{"compound": "shorted Hf0.5Zr0.5O2-based FeCAP (Pca21 phase, (111) orientation) with Rh(111) electrodes", "system": "6 cation planes thick, ordered alloy, fcc Rh strained to fit the film, abrupt single-domain model, polarization counted from cubic fluorite, with 1 O removed for each outermost cation at its top interface, polarized away from the top interface", "method": "HSE06 band edges on the r2SCAN+rVV10 line-up", "remark": "this method missed its lab check", "electron Schottky barrier height with polarization pointing away from the interface [eV]": 2.07, "n-type Schottky barrier with polarisation pointing towards the interface [eV]": 2.53, "hole barrier height for polarization directed away from the interface [eV]": 3.67, "p-type Schottky barrier with polarisation pointing towards the interface [eV]": 3.22}
{"compound": "As on Ga's site near the interface of Al2O3 on As-terminated GaAs(001)", "system": "5.2 Å into the GaAs from interface 2, the lower As-terminated (001) face of GaAs against Al2O3, at a site bonded to 4 As, Fermi level at the VBM of GaAs, against grey As and α-Ga", "method": "DFT-r2SCAN", "remark": "one site in one model; not checked against measurements", "E^f (q = +2) [eV]": 1.86, "E^f (q = +1) [eV]": 1.92, "E^f (q = 0) [eV]": 2.32}
{"compound": "Al", "space_group": "Fm-3m, cubic", "system": "Si in solid solution", "method": "RPBE on r2SCAN geometries", "remark": "the same calculation in r2SCAN missed its lab check on differences between solutes", "activation energy for vacancy-mediated diffusion at equilibrium, referenced to the most stable site [eV]": 1.03}
{"compound": "Si(110) with every top Si atom bearing a single H", "system": "etch step (*Si)(*SiH)SiBr2 + Br(g) → (*SiH)SiBr3 + *Si• (Br• breaking the Si-Si back bond; once the site has reacted with 1 HBr), 1.25 nm² surface cell", "method": "rev-vdW-DF2//r2SCAN+rVV10", "remark": "not checked against measurements; without the halogen atom's spin-orbit coupling", "energy of reaction, separated reactants to product [eV]": -2.64}
{"compound": "Ru(0001) covered by a quarter monolayer of hcp-hollow O in a (2×2) structure", "system": "band of the antisymmetric Ru-O stretch of O bonded to three Ru and Ti (one mode per cell) at the reacting site after the step TiCl4 → TiCl3* + Cl*, cell area 1.0 nm²", "method": "r2SCAN+rVV10", "remark": "not checked against measurements; the product may have lower forms", "infrared intensity per cell for polarization perpendicular to the surface [km/mol]": 0.2}
{"compound": "3C-SiC", "space_group": "F-43m, cubic", "system": "copper substitutional on silicon, 3C polytype, charge 0, spin 3/2, about Td symmetry, nucleus: C with 3 Si at 1.86 Å and 1 Cu at 2.01 Å, 2.01 Å from the atom with the most spin, mean of 4 alike", "method": "r2SCAN on HSE06 geometries", "net unpaired spin inside the atomic Voronoi polyhedron [electrons]": 0.382}
{"compound": "β-Si3N4(0001) with 6.0 NH2 and 6.0 NH per nm²", "system": "band of the antisymmetric N-B stretch of BH2 bonded to B and N (2 modes per cell) at the reacting site after the step N-H* + B2H6 → N-B2H5* + H2, 1.5 nm² cell", "method": "DFT-PBEsol", "remark": "such values missed their lab check in r2SCAN+rVV10; the product may have lower forms", "intensity-weighted centroid of the harmonic frequencies [cm-1]": 743}
{"compound": "the gas-phase insertion RhH(CO)4 + SiF2 → Rh(SiHF2)(CO)4", "method": "ωB97X-D3(BJ)", "Rh–H distance in the product (broken bond) [Å]": 3.27, "Rh–H Mayer bond order in the product (broken bond)": 0.03, "length of the newly formed Rh–Si bond in the product [Å]": 2.34, "MBO of the newly formed Rh–Si bond in the product": 0.84, "length of the newly formed Si–H bond in the product [Å]": 1.48, "MBO of the newly formed Si–H bond in the product": 0.93}
{"compound": "α-quartz SiO2", "space_group": "P3221, trigonal", "system": "interstitial copper complexed with a germanium substitutional on silicon, charge +2, spin 1/2, about C1 symmetry, nucleus: O with 1 Si at 1.68 Å, 1 Ge at 1.81 Å and 1 Cu at 1.88 Å, 1.88 Å from the atom with the most spin", "method": "DD-PBE0 on HSE06 geometries", "¹⁷O A_iso [MHz]": -31.8, "¹⁷O anisotropic HFCC A_aniso (A∥ = A_iso + 2A_aniso) [MHz]": -8.55, "eQV_zz/h at the ¹⁷O nucleus [MHz]": 5.65, "net unpaired spin inside the atomic Voronoi polyhedron [electrons]": 0.041}
{"compound": "Rh", "space_group": "Fm-3m, cubic", "system": "random substitution of rhodium by germanium, defect-to-lattice-site ratio 5.8:100", "method": "DFT-PBEsol", "mass density [g cm⁻³]": 12.4, "volume change relative to the perfect crystal with the same number of lattice sites (uncertainty at least 0.5 percentage points) [%]": 0.3}
{"compound": "first transition state in the aqueous cleavage of the Ge-Ge bond of Ge(GeH3)(OH)2-GeH3 (a cluster model of germanium) by OH⁻", "system": "6 further explicit waters, etchant at 1 mol/L, associative path; at this point: Ge-O forms and H transfer", "method": "B3LYP-D4/C-PCM", "d(Ge–Ge) for the bond to the leaving group [Å]": 2.440, "modulus of the imaginary frequency ωi [cm-1]": 879, "d(Ge–O) of the forming bond [Å]": 2.884, "entering group–reaction centre–leaving group angle [deg]": 76}
{"compound": "Ta(CH3)3ClI + HI → Ta(CH3)3I2 + HCl (gas-phase protonolysis)", "method": "transition-state theory with Eckart tunneling on PBE0-D3(BJ)//ωB97X-D3(BJ)", "remark": "the same calculation in ωB97M-V missed its lab check on rates", "decadic logarithm of the reaction rate constant in cm³ per molecule per second at 100 °C in the high-pressure limit": -21.4, "decadic logarithm of the reaction rate constant in cm³ per molecule per second at 200 °C in the high-pressure limit": -19.8, "decadic logarithm of the reaction rate constant in cm³ per molecule per second at 300 °C in the high-pressure limit": -18.7, "decadic logarithm of the reaction rate constant in cm³ per molecule per second at 400 °C in the high-pressure limit": -17.9}
{"compound": "alpha-Al2O3", "space_group": "R-3c, rhombohedral", "system": "lanthanum substitutional on aluminum complexed with a carbon substitutional on aluminum, charge -2, spin 1/2, about C1 symmetry, nucleus: La with 10 O at 2.13 to 3.09 Å and 1 C at 2.78 Å, part of the defect, 2.78 Å from the atom with the most spin", "method": "DD-PBE0 on HSE06 geometries", "remark": "the isotropic part lacks core polarization", "isotropic hyperfine constant a_iso of ¹³⁹La [MHz]": -9.44, "anisotropic HF constant b of ¹³⁹La (defined by A∥ = a + 2b) [MHz]": 1.87}
{"compound": "W", "space_group": "Im-3m, cubic", "system": "Au solute substituting for W at the 71° mixed dislocation with Burgers vector 1/2⟨111⟩, dislocation with b = 1/2⟨111⟩ lying along ⟨111⟩ in the (110) slip plane, defect–image distance 8.2 Å along the line", "method": "RPBE on PBEsol geometries", "remark": "the same calculation in r2SCAN missed its lab check", "Eb to the dislocation, positive if attractive [eV]": 1.33}
{"compound": "bare m-ZrO2(-111) surface", "system": "C atom (bonded to H, O and 2 C) of intact adsorbed AlMe2(OiPr), θ = 0.75 nm⁻²", "method": "r2SCAN+rVV10", "carbon–hydrogen bond length [Å]": 1.10, "carbon–oxygen bond length [Å]": 1.44, "C–C bond length [Å]": 1.52, "Δz above the uppermost heavy atom of the adsorbate-free surface [Å]": 1.8}
{"compound": "β-Ga2O3", "space_group": "C2/m", "system": "Ca on Ga's site next to Li on Ga's site, charge 0, spin 1/2, on the Ga site with 4 O at a mean 1.84 Å and the Ga site with 6 O at a mean 2.00 Å, about C1 symmetry, nucleus: Ga with 6 O at 1.92 to 2.18 Å, 2.18 Å from the atom with the most spin", "method": "DD-PBE0 on HSE06 geometries", "remark": "the isotropic part lacks core polarization", "A_iso(⁶⁹Ga) [MHz]": -15.8, "Ga-69 dipolar hyperfine constant A_dip (A∥ = A_iso + 2A_dip) [MHz]": 0.96}
{"compound": "gaseous Hf(GeH3)(NMe2)3", "system": "name: tris(dimethylamido)(germyl)hafnium", "method": "binary-encounter-Bethe (BEB) theory on Hartree-Fock orbitals with an ωB97M-V threshold", "remark": "not checked against measurements", "total electron impact ionisation cross-section at 10 eV [Å²]": 1.25, "total electron impact ionisation cross-section at 12 eV [Å²]": 2.97, "total electron impact ionisation cross-section at 15 eV [Å²]": 6.37, "total electron impact ionisation cross-section at 20 eV [Å²]": 13.3, "total electron impact ionisation cross-section at 30 eV [Å²]": 23.4, "total electron impact ionisation cross-section at 50 eV [Å²]": 31.3}
{"compound": "gallium zinc oxide (amorphous, 1 Ga per 5 Zn)", "system": "O atom (of a hydroxyl; neighbours Ga at 1.89 Å (which has 4 O), Zn at 1.96 Å (4 O); H at 0.988 Å; 0.99 Å from the defect) at interstitial H (charge +1; as a hydroxyl; nearest metals Ga at 2.3 Å, Zn at 2.6 Å, Ga at 2.7 Å, Zn at 2.9 Å and Zn at 3.1 Å), 1 eV broadening, energies calibrated against the measured ZnO peak", "method": "r2SCAN with a full core hole", "remark": "not checked against measurements; a learned potential made the glass", "absorption cross-section at the only O K-edge peak [Mb]": 1.70}
{"compound": "Ti", "space_group": "P63/mmc", "system": "Ir on Ti's site at the top of the slip by 1/3[-12-10] on (10-10)", "method": "PBEsol on r2SCAN geometries", "remark": "not checked against measurements; the reference site may not be converged", "segregation energy at the site closest to the fault plane (negative = bound) [eV]": -0.322, "segregation energy at the lowest-energy site near the fault (negative = bound) [eV]": -0.489}
{"compound": "clean NiAl(110) slab", "system": "surface Ni atom (bonded to 6 Al and 4 Ni, and to Nb of the adsorbate; 0.2 Å below the adsorbate-free surface's top heavy atom) beside intact adsorbed NbCl5, θ = 1.08 nm⁻²", "method": "PBEsol ΔSCF on r2SCAN+rVV10 geometries", "remark": "its lab check passed, but had no case like this", "Ni 2p3/2 core-level binding energy relative to EF (calibrated against one experimental peak) [eV]": 853.18, "ΔBE(Ni 2p3/2) vs. the substrate peak [eV]": 0.31}
{"compound": "gas-phase reaction Hf(CH3O)(MeCp)2(CH3) + cyclo[OSiH2OSiH2OSiH2] → Hf(OSiH2OSiH2OSiH2OCH3)(MeCp)2(CH3)", "system": "second reactant: a molecular model of a siloxane ring of three Si; surface modeled: silica", "method": "r2SCAN-D4//ωB97X-D3(BJ)", "remark": "not checked against measurements", "molar reaction enthalpy ΔrH at T = 298 K [kJ/mol]": -52.9}
{"compound": "bare monoclinic HfO2(-111)", "system": "Cl atom (in Cl3Si; bonded to Si; one of 2 alike) of the adsorbed product of the step SiCl4 → SiCl3* + Cl*, coverage 0.76 per nm²", "method": "HSE06 ΔSCF on r2SCAN+rVV10 geometries", "remark": "not checked against measurements; the product may have lower forms", "Cl 2p3/2 binding energy shift relative to Cl bonded to Si in gas-phase SiCl4 [eV]": -1.07}
{"compound": "gallium zinc oxide (amorphous, 5 Ga per 1 Zn)", "system": "Zn atom (neighbours O at 1.97, 1.98, 1.99, 2.20 and 2.33 Å; nearest metal Ga at 2.90 Å; 4.15 Å from the defect) at an O vacancy with one H 2.5 Å away (charge 0; as H on metal; the missing O was bonded to 2 Ga and 1 Zn; the metals nearest to the vacant site are Ga at 1.7 Å, Ga at 1.8 Å, Zn at 2.4 Å, Ga at 2.9 Å and Ga at 3.1 Å)", "method": "HSE06 on r2SCAN geometries", "remark": "not checked against measurements; a learned potential made the glass; the isotropic part lacks core polarization; this form is never the stable one in HSE06", "isotropic ⁶⁷Zn hyperfine coupling constant [MHz]": 8.2, "principal ⁶⁷Zn HFCC (smallest in magnitude) [MHz]": 7.5, "⁶⁷Zn hyperfine tensor eigenvalue of second-largest magnitude [MHz]": 7.7, "largest-magnitude principal value of the ⁶⁷Zn hyperfine tensor [MHz]": 9.3}
{"compound": "Co monomer on Cu(111) with a quarter of the first-layer atoms replaced by Ni", "method": "DFT-PBEsol", "remark": "the same calculation in r2SCAN+rVV10 missed its lab check on metal adatoms; the added element's arrangement is assumed", "adatom adsorption energy, E_ads = E(slab+atom) − E(slab) − E(atom) [eV]": -3.641}